Calculated properties

| formula | space group | method | result |
|---|---|---|---|
| KMnThSe4 | P21/m | r²SCAN+rVV10 | band centre from the valence band top (filled shells, Th 5f) -1.61 eV; electrons per atom (filled shells, Se 4p) 4.6; band centre from the valence band top (filled shells, Se 4p) -2.41 eV |
| NpULi₂N₄ | I4̄m2 | DFT (r2SCAN) | band centre from the valence band top (filled shells, Np 5f) -0.99 eV; band centre from the valence band top (filled shells, N 2p) -3.07 eV |
| U₃Rb₄S₁₀ | Cmmm | r²SCAN+rVV10 | band centre from the valence band top (filled shells, S 3p) -1.96 eV |
| TaIrIn₇O₈ | F4̄3m | DFT (r2SCAN) | band centre from the valence band top (filled shells, Ta 5d) -7.17 eV; band centre from the valence band top (filled shells, O 2p) -5.65 eV |